Within HSE06, an O vacancy with 2 added F near the a-SiO2/a-InGaZnO4 interface (model 2) (depth in a-InGaZnO4 = 1.2 Å, relative to interface 1) (remark: one site in one model; shallow levels aren't counted) is found to have a Fermi-level-independent charge state in the band gap of amorphous InGaZnO4 of 0.00 e.